Computed values

At the PET-MAD-S 1.6 (machine-learned potential) level, RbKH$_2$F$_4$ (I422, no. 97) shows a heat of formation of -2.4 eV per atom.

According to HSE, BiScKCsS$_4$ (P2/m, no. 10) has a computed electronic band gap of 2.6 eV.

According to r²SCAN, Mo$_2$W$_2$ZrC$_5$ (P3m1, no. 156) (at the lattice parameters of TaW$_2$Mo$_2$C$_5$) has a density of states within about 0.2 eV of the Fermi energy of 0.340 states/eV per atom.

At the rigid-ion Morse (force field) level, BaO (baria) (P6$_3$/mmc, no. 194) (wurtzite input cell) shows an atomic volume of 26 Å³/atom.

At the MVS level, Sc$_2$CuLiS$_4$ (I$\bar{4}$2m, no. 121) shows a computed electronic band gap of 2.1 eV.

According to SG4, MgPt6Pd (Fm-3m) has a bulk elastic modulus of 247 GPa.

According to r2SCAN+D3(BJ), Ba2GaTaO6 (Fm-3m) has a lowest optical phonon frequency at Γ (imaginary shown as negative) of 134.0 cm⁻¹, an average ε$_∞$ of 4.490, a directionally averaged long-wavelength refractive index of 2.119 and a linear birefringence (e-ray index minus o-ray index) of 0.000.

At the GGA-PBEsol level, VZrB$_4$ (Immm, no. 71) (at the lattice parameters of TaVB$_4$) shows an intrinsic resistivity at 300 K of 7 uOhm cm.

According to PET-OMat-S (machine-learned potential), Al$_5$Cu$_4$Rh (P4/mmm, no. 123) (remark: without LO-TO splitting) has a top zone-centre optical mode of 349 cm⁻¹.

According to HSE12+SOC, Ga$_3$Pd$_2$Ca (P6/mmm, no. 191) has a density of states within about 0.2 eV of the Fermi energy of 0.353 states/eV per atom.

At the GGA-PBEsol level, Cd2Be4S5Se (R3m) shows an electron band mass of 0.33 m_0.

According to LDA, CaMn2Sn2 (I4/mmm) (on the lattice of BaMn2Sn2) has a computed electronic band gap of 0.0 eV.

According to LDA, Ba$_3$SSe$_2$ (Immm, no. 71) has a computed electronic band gap of 1.7 eV.

According to GLLB-SC, ZnPbS$_2$ (Pmn2$_1$, no. 31) has a computed E$_g$ (direct) of 1.848 eV.

According to WC, InBi (P4/nmm) has a computed electronic band gap of 0.0 eV.

At the r²SCAN level, Ga$_2$SiS (I$\bar{4}$2d, no. 122) (+2% strain along [100], no Poisson relaxation) shows a static k value of 14.